Simulation summary

According to harmonic transition-state theory on rev-vdW-DF2, the reaction Ru(tmm)* + O* → Ru(CH2C(CH)CH2)* + OH* on Ru(0001) (tmm: trimethylenemethane) (remark: this method missed its lab check on barriers) has a common logarithm of the rate constant of the forward reaction in s⁻¹ per site, at 200 °C and unit coverages of -2.5, a common logarithm of the rate constant of the forward reaction in s⁻¹ per site, at 300 °C and unit coverages of 0.2, a common logarithm of the rate constant of the forward reaction in s⁻¹ per site, at 400 °C and unit coverages of 2.1 and a 300 °C reverse rate constant per site at unit coverages, log10(k/s⁻¹) of 3.4.

At the r2SCAN level, germanium grain-boundary diffusion along the CSL Σ5 (310)[001] symmetric tilt boundary in face-centred cubic copper (remark: this method missed its lab check) shows a migration energy of the substitutional germanium–copper vacancy complex along [001] of 0.69 eV, a migration energy of the substitutional germanium–copper vacancy complex along [1$\bar{3}$0] of 0.87 eV, a Ge interstitial/interstitialcy migration energy, [001] direction of 0.51 eV and a Ge interstitial/interstitialcy migration energy, [1$\bar{3}$0] direction of 0.91 eV.

According to r2SCAN, the complex formed by the oxygen self-interstitial and an interstitial hydrogen atom in baddeleyite (ZrO$_{2}$) (charge +1, at a 3-fold site of O, C1 symmetry, atom: the defect's H, with 1 O and 1 Zr as neighbours) has an O-H-Zr angle of 67 deg, a d(H···O) to the closest acceptor that O–H points towards of 1.91 angstrom, an oxygen–oxygen distance from the donor to the closest acceptor that its O–H bond points towards of 2.56 angstrom and a ∠O–H···O (nearest acceptor faced by O–H) of 121 deg.

At the transition-state theory on optB88-vdW//r²SCAN+rVV10 (no better than guessing on published processes) level, the initial uptake of MoCl5 after the inhibitor 1,2,4-triazole (100 Pa; a full layer wherever it stays) on bare Mo(110) against amorphous Si$_{3}$N$_{4}$ having 4.3 NH$_{2}$ and 4.3 NH sites per nm² (precursor at 10 Pa) (remark: r2SCAN+rVV10 missed its lab check on sticking probabilities; first steps on ideal surfaces, not a film's selectivity; one patch of a glass that a learned potential made; the slab has a lower form; this approach missed its lab check on selectivity; uptake on Mo(110) may be too high; uptake on Si3N4 may be too high) shows a log10 of the uptake rate ratio of Mo(110) to Si$_{3}$N$_{4}$ at 250 °C of 0.0.

At the PBEsol level, the band of the bend of CH bonded to two C and Ru (the 2nd highest in wavenumber of 5 such; one mode per cell) at the reacting site after the step O-H* + RuCp2 → O-Ru(C5H5)* + CpH on OH-terminated α-cristobalite SiO$_{2}$(101) with 4.9 single Si-OH groups per nm² (1.6 nm² cell) (remark: not checked against measurements; the product may have lower forms; rough, from few k-points) shows a per-cell infrared absorption intensity summed over x and y in the surface plane of 0.1 km/mol.

According to ωB97X-D3(BJ), the gas-phase oxidative addition of SiH$_{2}$Cl$_{2}$ to Ni(PF$_{3}$)$_{3}$ to form NiH(SiHCl$_{2}$)(PF$_{3}$)$_{3}$ has a Hirshfeld charge of Ni in the first reactant of -0.19 e, a length of the silicon–hydrogen bond that reacts in the second reactant of 1.47 angstrom, a Mayer bond order of the reacting Si-H bond in the second reactant of 0.94 and a silicon partial charge in reactant 2 (Hirshfeld scheme) of 0.35 e.

According to r²SCAN on r²SCAN+rVV10 geometries, the reaction Si-C + NH3 → Si-NH2 + H-C of one molecule with one Si-C bond in hydrogenated amorphous silicon carbonitride (SiCN:H) with 39% H (modelled as Si36N22C28H54) (lowest found in a search over such bonds) (remark: barely checked against measurements; the glass is a bond-switching model; probably about 0.2 eV too low, to judge by coupled cluster on molecules) has a ΔE‡ (relative to the separated gas molecule and glass) of 0.75 eV.

At the rev-vdW-DF2 level, CH$_{3}$CO* decomposition to CH$_{3}$* + CO* on an Ni-terminated δ-Ni$_{2}$Si(100) slab with axes labelled so that b < a < c (remark: this method missed its lab check) shows an activation energy from the adsorbed reactant of 0.91 eV.